Simulation summary

Zr2NO (R-3m) | SevenNet-0 (machine-learned potential) | second-order elastic constant C44: 58.12 GPa | Poisson's ratio from the Hill-averaged bulk and shear moduli: 0.390 | vL (polycrystal): 6.095 km/s | speed of sound (shear waves, polycrystal): 2.592 km/s | Debye temperature from elastic constants: 378.2 K
Pb2SnGe3 (I-4m2, #119) | MACE-MPA-0 (machine-learned potential) | second-order elastic constant C44: 17.35 GPa
Al3Hf4C6 (P63/mmc, #194) | MACE-MPA-0 (machine-learned potential) | second-order elastic constant C44: 151.2 GPa | Poisson's ratio from the Hill-averaged bulk and shear moduli: 0.234 | vL (polycrystal): 6.926 km/s | speed of sound (shear waves, polycrystal): 4.082 km/s | Debye temperature from elastic constants: 586.9 K
InBP2 (P3m1) | MACE-MPA-0 (machine-learned potential) | second-order elastic constant C44: 21.78 GPa | Poisson's ratio from the Hill-averaged bulk and shear moduli: 0.350 | empirically predicted hardness HV: 3.540 GPa | vL (polycrystal): 4.886 km/s | speed of sound (shear waves, polycrystal): 2.346 km/s | Debye temperature from elastic constants: 298.1 K